r2SCAN+rVV10 predicts that the reaction O-H* + O-La(C5H5)2* → (O)2La(C5H5)* + CpH (later ligand exchange; following O-H* + LaCp3 → O-La(C5H5)2* + CpH; the grafted La is bonded to one O and two OH of the surface) on hydroxylated hexagonal La$_{2}$O$_{3}$(0001) at a coverage of 10.0 OH per nm² (1.20 nm² supercell) has a length of the newly formed La-O bond in the product of 2.30 Å.